Computed values

Formula & System & Theory & Remark & ⁶⁷Zn C_Q [MHz] & Asymmetry η_Q of the quadrupole coupling tensor \\
\hline
amorphous form of InGaZnO4 & Zn atom (bonded to 4 O; 3.86 Å from the defect) at interstitial H (charge +1; as a hydroxyl; nearest metals In at 2.4 Å, In at 2.6 Å, Ga at 2.9 Å, In at 3.0 Å and Ga at 3.1 Å) & r2SCAN meta-GGA & such values missed their lab check; a learned potential made the glass & 16.1 & 0.47 \\